First-principles data

bare Co(0001) substrate, ordered monolayer of the phosphonic acid C12H27O3P (R-PO(OH)2 → RPO3* + H2, R = dodecyl), 4.76 molecules/nm², 1 per cell by r2SCAN+rVV10 on rev-vdW-DF2 geometries (remark: not checked against measurements; uncertain by about 0.2 μB) -> adsorption-induced change in the spin magnetic moment of the ferromagnetic slab 0.9 μB per molecule